r2SCAN predicts that Ca2Ni4GaGe3 (space group P-4m2) has an interband ε2 at 0.5 eV of 86, an interband ε2 at 0.75 eV of 45, an interband ε2 at 1 eV of 29, an interband ε2 at 1.25 eV of 21, an interband ε2 at 1.5 eV of 15 and an interband ε2 at 2 eV of 13.
r2SCAN gives Sc5Al3C4 (space group P4/mbm) an interband ε2 at 3 eV of 11 and an interband ε2 at 5 eV of 8.0.